DFT results

gaseous bis(1-dimethylamino-2-propoxo)nickel (Ni(dmap)2), C atom (bonded to H, O and 2 C; one of 2 alike), free gas-phase molecule by r2SCAN on r2SCAN+rVV10 geometries => initial-state Bader charge of C (no core hole) 0.68 e, C Bader charge (core-hole state, incl. hole charge) -0.50 e
uncovered (111) face of copper, C atom (bonded to 2 H, O and C) of intact adsorbed EtOH, adsorbate coverage of 1.14 per nm² by r2SCAN on r2SCAN+rVV10 geometries => initial-state Bader charge of C (no core hole) 0.47 e
clean RuAl(110) slab, C atom (bonded to 3 H and Si; one of 3 alike) of intact adsorbed SiMe3(NMe2), adsorbate coverage of 1.00 per nm² by r2SCAN on r2SCAN+rVV10 geometries (remark: the hole is probably overscreened in this small cell; a charge-transfer final state, so the main line may lie higher) => C Bader charge (core-hole state, incl. hole charge) -1.41 e, number of electrons gained by the adsorbate on core-hole formation from Bader analysis, which overestimates the charge transfer 0.56
amorphous Si$_3$N$_4$ with areal densities of 4.3 × 10¹⁴ NH$_2$/cm² and 4.3 × 10¹⁴ NH/cm², C atom (bonded to 3 H and C) of intact adsorbed butanal, adsorbate coverage of 0.86 per nm² by r2SCAN on r2SCAN+rVV10 geometries (remark: one small patch, and a learned potential made the glass; the surface is metastable, as it has a lower form; at best metastable, as a reacted form is lower) => initial-state Bader charge of C (no core hole) 0.02 e, C Bader charge (core-hole state, incl. hole charge) -1.09 e, number of electrons gained by the adsorbate on core-hole formation from Bader analysis, which overestimates the charge transfer 0.13
clean MgO(100) slab, C atom (bonded to H, 2 C and Zr; one of 5 alike) of intact adsorbed ZrCp(NMe2)3, adsorbate coverage of 0.71 per nm² by r2SCAN on r2SCAN+rVV10 geometries (remark: a bond of the surface opens) => initial-state Bader charge of C (no core hole) -0.10 e, C Bader charge (core-hole state, incl. hole charge) -1.23 e, number of electrons gained by the adsorbate on core-hole formation from Bader analysis, which overestimates the charge transfer 0.15, difference between the highest and lowest initial-state C 1s shifts of like atoms 0.12 eV
4H-silicon carbide, silicon self-interstitial, 4H polytype, charge 0, on the Si site with 4 C at 1.89 to 1.90 Å, atom: C with 5 Si at 1.89 to 2.03 Å, 1.9 Å from the defect by r2SCAN => ground-state partial charge on carbon from Bader analysis -2.81 e, Bader charge difference Δq of C (defective minus pristine crystal) -0.08 e
hydroxylated wurtzite ZnO(0001) (5.6 bridging OH/nm²), C atom (in C3H9Si; bonded to 3 H and Si; one of 3 alike) of the adsorbed product of the step O-H* + SiMe3(NMe2) → O-SiMe3* + HNMe2, adsorbate coverage of 0.92 per nm² by r2SCAN on r2SCAN+rVV10 geometries (remark: the slab has an unscreened polarization field; the product may have lower forms) => initial-state Bader charge of C (no core hole) -0.76 e, C Bader charge (core-hole state, incl. hole charge) -1.38 e, number of electrons gained by the adsorbate on core-hole formation from Bader analysis, which overestimates the charge transfer 0.12, difference between the highest and lowest initial-state C 1s shifts of like atoms 0.05 eV
bare TiN(100), C atom (bonded to 3 H and N; one of 10 alike) of intact adsorbed Ta(NMe2)5, coverage 0.86 per nm² by r2SCAN on r2SCAN+rVV10 geometries => initial-state Bader charge of C (no core hole) 0.30 e, difference between the highest and lowest initial-state C 1s shifts of like atoms 0.60 eV
uncovered (111) face of platinum, C atom (in C9H9O3Ru; bonded to 3 C and Ru; one of 2 alike) of the adsorbed product of the step Ru(dmbd)(CO)3 → C9H9O3Ru* + H* (Ru(dmbd)(CO)3 dissociates at a C-H bond of one of the diene's methyls; dmbd = 2,3-dimethylbutadiene), adsorbate coverage of 0.94 per nm² by r2SCAN on r2SCAN+rVV10 geometries (remark: the program warned about the relaxation's electronic state; the product may have lower forms) => initial-state Bader charge of C (no core hole) -0.11 e, C Bader charge (core-hole state, incl. hole charge) -1.21 e, number of electrons gained by the adsorbate on core-hole formation from Bader analysis, which overestimates the charge transfer 0.84
dehydrated amorphous SiO$_2$ surface exposing strained silicon atoms and bearing 1.4 free OH groups per square nanometer, C atom (in CO; bonded to O, and to O and Si of the surface) of reacted CO (inserted into a surface Si-O bond), adsorbate coverage of 0.69 per nm² by r2SCAN on r2SCAN+rVV10 geometries (remark: one small patch, and a learned potential made the glass; the surface is metastable, as it has a lower form; other products may be lower) => initial-state Bader charge of C (no core hole) 1.03 e
F/a-HfO$_2$ at 6.7 F atoms nm⁻², C atom (bonded to 3 H and Si; one of 3 alike) of intact adsorbed SiMe3(NMe2), adsorbate coverage of 0.84 per nm² by r2SCAN on r2SCAN+rVV10 geometries (remark: one small patch, and a learned potential made the glass; the surface is metastable, as it has a lower form) => initial-state Bader charge of C (no core hole) -0.73 e, C Bader charge (core-hole state, incl. hole charge) -1.39 e, number of electrons gained by the adsorbate on core-hole formation from Bader analysis, which overestimates the charge transfer 0.08, difference between the highest and lowest initial-state C 1s shifts of like atoms 0.39 eV
silicon (100) surface in the 2×1 reconstruction with one chlorine atom bonded to each dimer atom, C atom (in C6H10; bonded to 2 H and 2 C; one of 2 alike) of reacted 3-hexyne (turned into C6H10Cl (with Cl from the slab, on Si)), adsorbate coverage of 0.85 per nm² by r2SCAN on r2SCAN+rVV10 geometries (remark: other products may be lower) => initial-state Bader charge of C (no core hole) 0.04 e, C Bader charge (core-hole state, incl. hole charge) -1.07 e, number of electrons gained by the adsorbate on core-hole formation from Bader analysis, which overestimates the charge transfer 0.28, difference between the highest and lowest initial-state C 1s shifts of like atoms 0.16 eV